First-principles data

Task: estimate the r2SCAN meta-GGA result for Y₂Pt₄Al₃ (No. 64).
Answer: minimum platinum–aluminum bond distance d_min 2.52 Å and minimum yttrium–platinum bond distance d_min 3.01 Å

Task: estimate the r2SCAN meta-GGA result for LaFe₄Si₄ (No. 87).
Answer: density of states at the Fermi level 0.66 per eV per atom

Q: What does r2SCAN + SOC give for AsSF (No. 11)?
A: The valence-band spin splitting is 0.00 meV, the linear spin-splitting coefficient for holes is 0.00 eV Å, the energy separation of the spin-split conduction bands is 0.00 meV and the conduction-band spin-splitting coefficient α is 0.00 eV Å.

Q: What does r2SCAN meta-GGA give for LaFe₁₂B₆ (No. 166)?
A: The zz component of the La electric-field-gradient tensor in its principal axis system is -0.89 ×10²¹ V/m², the asymmetry parameter of the electric field gradient at La is 0.00, the magnitude of the La quadrupole coupling constant is 4.41 MHz, the frequency of the uppermost La NQR line is 0.945 MHz, the zz component of the B electric-field-gradient tensor in its principal axis system is 0.87 ×10²¹ V/m² and the asymmetry parameter of the electric field gradient at B is 0.47.

Q: What does r2SCAN meta-GGA give for CsLu₂F₇ (No. 65)?
A: The zz component of the Cs electric-field-gradient tensor in its principal axis system is -9.81 ×10²¹ V/m², the asymmetry parameter of the electric field gradient at Cs is 0.72, the magnitude of the Cs quadrupole coupling constant is 0.814 MHz, the frequency of the uppermost Cs NQR line is 0.165 MHz, the zz component of the Lu electric-field-gradient tensor in its principal axis system is -7.18 ×10²¹ V/m² and the asymmetry parameter of the electric field gradient at Lu is 0.95.

Q: What does r2SCAN+rVV10 give for AgHBr₃ (No. 2)?
A: The DOS effective mass m*_DOS (holes) is 3.1 mₑ, the valence-band effective DOS at 300 K is 1.4e+20 cm⁻³ and the splitting of the top two valence bands is 0.02 eV.

Task: estimate the r2SCAN meta-GGA result for Sr2ScMg3Sn4 (P-4m2).
Answer: Sc 3d orbital occupancy per atom 1.8, barycentre of the filled part of the Sc 3d band referenced to the Fermi energy -1.79 eV, Sn 5s orbital occupancy per atom 1.7, barycentre of the filled part of the Sn 5s band referenced to the Fermi energy -7.57 eV, Sn 5p orbital occupancy per atom 3.9 and barycentre of the filled part of the Sn 5p band referenced to the Fermi energy -2.36 eV

Task: estimate the r2SCAN meta-GGA result for CaLaIn₄ (No. 216).
Answer: Ca 3d partial density of states at the Fermi level per eV per Ca atom 0.56, La 5d partial density of states at the Fermi level per eV per La atom 1.42, La 4f partial density of states at the Fermi level per eV per La atom 0.10, In 5s partial density of states at the Fermi level per eV per In atom 0.060 and In 5p partial density of states at the Fermi level per eV per In atom 0.42

Q: What does r2SCAN meta-GGA give for Sc3IrC4 (C2/m)?
A: The L* (CIELAB colour) is 71, the CIELAB red-green coordinate a* is -2, the colour coordinate b* is 0.00 and the chroma C* is 2.

Q: What does r2SCAN meta-GGA give for Mg₄Zn₂Al (No. 166)?
A: The E_form is 0.0 eV atom⁻¹.

Task: estimate the r2SCAN meta-GGA result for Sc₆SiS₅ (No. 12).
Answer: ħω_p 4.45 eV, root-mean-square Fermi velocity 5.58 ×10⁵ m/s, resistivity–mean free path product (ρλ) 14.8 ×10⁻¹⁶ Ω m², lowest plasma frequency ωp 4.15 eV, largest principal value of ωp 4.76 eV and ρλ along the most favorable axis 13.4 ×10⁻¹⁶ Ω m²

Q: What does r2SCAN meta-GGA give for TiRhPd₂ (No. 123)?
A: The zz component of the Pd electric-field-gradient tensor in its principal axis system is -5.16 ×10²¹ V/m², the asymmetry parameter of the electric field gradient at Pd is 0.22, the magnitude of the Pd quadrupole coupling constant is 82.3 MHz and the frequency of the uppermost Pd NQR line is 24.5 MHz.

Task: estimate the r2SCAN meta-GGA result for Cs₂SrPuO₄ (No. 10).
Answer: me* 3.40 mₑ

Q: What does r2SCAN meta-GGA give for Ti₃Mn (No. 71)?
A: The free-carrier plasma energy without interband screening is 3.84 eV, the unscreened plasma energy (minimum over polarisation directions) is 3.41 eV, the lowest-energy plasmon is 9.58 eV, the solar energy absorption of an opaque layer is 43 %, the visible light transmittance of a 10 nm film is 14 % and the width of the energy range where the principal components of Re ε differ in sign is 0.00 eV.

Task: estimate the r2SCAN meta-GGA result for Ag₂HfF₈ (No. 164).
Answer: zz component of the Ag electric-field-gradient tensor in its principal axis system 25.3 ×10²¹ V/m², asymmetry parameter of the electric field gradient at Ag 0.00, zz component of the Hf electric-field-gradient tensor in its principal axis system 22.9 ×10²¹ V/m², asymmetry parameter of the electric field gradient at Hf 0.00, magnitude of the Hf quadrupole coupling constant 1863 MHz and frequency of the uppermost Hf NQR line 399 MHz

Task: estimate the r2SCAN+rVV10 result for RbPaSnS₄ (No. 74).
Answer: minimum protactinium–sulfur bond distance d_min 2.57 Å, minimum tin–sulfur bond distance d_min 2.85 Å and minimum rubidium–sulfur bond distance d_min 3.13 Å